First-principles data

interstitial H near the interface of SiO2 on Si(110), 1.5 Å into the Si from interface 1, bonded to 2 Si at charge +1, bonded to 1 Si at charge -1 / HISS (remark: one site in one model; a metastable level in HSE06; its depth differs with its charge; the same calculation in HSE06 missed its lab check) / E(0/-1) − EV, with EV of Si 1.06 eV
O vacancy near an interface of the HfO₂/SiO₂/Si(110) stack, a-SiO₂ on the top Si(110) face, 2.5 Å into the SiO₂ from interface 1, site coordination 2 Si / TASK (remark: one site in one model; one charge is only metastable; not converged with the cell's size; the same calculation in HSE06 missed its lab check) / E(+2/0) − EV, with EV of Si -0.74 eV / E(+1/0) − EV, with EV of Si -2.32 eV